| Crystal | Case | Theory | Remark | Upper limit of the stable charge-state range [e] | Minimum stable charge state [e] |
|---|---|---|---|---|---|
| rhombohedral InSe | Li_i center | DD-RSH-CAM | a lower state may be missing; this method missed its lab check | 1 | 0.00 |